Computed values

1. monoclinic HfO2 (P21/c), N_i-Ti_Hf pair, M_tot = 0 μ_B at q = +3, M_tot = 1 μ_B at q = +2, metastable state at q = +2: HISS (remark: it has rearranged away from the named sites; such values missed their lab check) relaxation energy (charge +3, from the geometry of charge +2) 1.15 eV, Huang Rhys factor (charge +3, from the geometry of charge +2) 22, effective phonon energy (charge +3, along the +3/+2 configuration coordinate) 47 meV, relaxation energy (charge +2, from the geometry of charge +3) 1.19 eV, Huang Rhys factor (charge +2, from the geometry of charge +3) 24, effective phonon energy (charge +2, along the +3/+2 configuration coordinate) 45 meV
2. c-Si, Te_Si-Se_Si pair, total magnetization (μB): 0 for q = +2, 1 for q = +1: DD-r²SCAN (remark: such values missed their lab check) relaxation energy (charge +2, from the geometry of charge +1) 0.04 eV, Huang Rhys factor (charge +2, from the geometry of charge +1) 2.1, effective phonon energy (charge +2, along the +2/+1 configuration coordinate) 19 meV, relaxation energy (charge +1, from the geometry of charge +2) 0.04 eV, Huang Rhys factor (charge +1, from the geometry of charge +2) 2.0, effective phonon energy (charge +1, along the +2/+1 configuration coordinate) 19 meV